DFT results

Within rev-vdW-DF2, the reaction Ti(N(CH3)2)3(Cp)* → Ti(N(CH3)2)3* + (Cp)* on Si-terminated C54-TiSi2(111) precovered with 8.8 Cl per nm² (1.82 nm² cell) (remark: the surface itself rearranges; counts from the reactant's rearranged layer; may include a further rebuilding of the surface; a lower path may have been missed) is found to have a Ti–C distance in the transition state, breaking bond of 3.12 Å, a ν_imag of the transition state (magnitude, slab frozen) of 44 cm⁻¹, a q_ads(TS), net Bader charge of 0.70 e and an E_ZPE(TS) − E_ZPE(IS) of -0.08 eV.

Within rev-vdW-DF2, the reaction Ti(CH3)Cl3* → TiCl3* + CH3* on Al-terminated Al3Ti(110) precovered with 3.6 CH3CH(CH2)CH3 per nm² (1.4 nm² cell) (remark: the barrier may be too high, as the path starts above the reactants' lowest state; the layer rearranges into a higher form than its reference, and a lower one may exist; a lower path may have been missed; DFT didn't follow the whole path) is found to have a Ti–C distance in the transition state, breaking bond of 2.05 Å, a ν_imag of the transition state (magnitude, slab frozen) of 40 cm⁻¹ and an E_ZPE(TS) − E_ZPE(IS) of 0.00 eV.